Computed values

Formula; Symmetry; Theory; Calculated band gap [eV]
AgAl6Au; P4/mmm; LAK; 0.00